First-principles data

Formula, System, Theory, Remark, Result
paratellurite (tellurium dioxide), Au in an interstitial position, DFT (r2SCAN), -, "d_min(Au–O), q = +3 1.98 Å; d_min(Au–O), q = +2 2.03 Å; d_min(Au–O), q = +1 1.99 Å; d_min(Au–O), q = -1 2.10 Å"
beta-gallium(III) oxide, "S substituting for O adjacent to S substituting for O, charge +1, spin 1/2, on the O site with 3 Ga at a mean 1.91 Å and the O site with 3 Ga at a mean 1.91 Å, about Ci symmetry, nucleus: Ga with 5 O at 1.91 to 2.12 Å and 1 S at 2.31 Å, 2.31 Å from the atom with the most spin, mean of 2 alike", PBEsol on HSE06 geometries, this charge is never the stable one; the isotropic part lacks core polarization, ⁶⁹Ga isotropic hyperfine coupling -28.0 MHz; ⁶⁹Ga anisotropic hyperfine parameter b (A∥ = a + 2b) 0.76 MHz
Hf(HN(CH3)2)(N(CH3)2)2Cp(NH) adsorbed on Hf/N-terminated HfN(100), -, optB88-vdW//rev-vdW-DF2, "the same calculation in rev-vdW-DF2 missed its lab check; some starts fell apart, so it may be short-lived", "formation energy referenced to solid Hf and gas-phase CH4, NH3 and H2 4.25 eV"
IrCl(CO)3 on the Si-terminated IrSi(011) surface (axes b < a < c) with a precoverage of 19.1 Ir per nm², surface cell area 1.57 nm², rev-vdW-DF2, an adsorbed state may be short-lived; it may split as it lands, "Bader charge on the adsorbate (net) -0.39 e; work function change upon adsorption, ΔΦ 0.26 eV; highest-frequency harmonic mode of the adsorbate 2034 cm-1"